Within AMSET (on r2SCAN's bands), Cd3Te2S in Cmc21, #36 (light: sun, lifetime: 1, gap: HSE06, bands: semilocal) is found to have an electron mobility μ_n in the solar cell of 436.5 cm²/Vs and a hole mobility in the cell of 18.8 cm²/Vs.

Ba3ZnO4 in R-3c (light: 250, lifetime: 1, gap: HSE06, bands: semilocal) was studied in AMSET (on r2SCAN's bands), where its electron mobility μ_n in the solar cell equals 9.7 cm²/Vs and its hole mobility in the cell equals 3.9 cm²/Vs.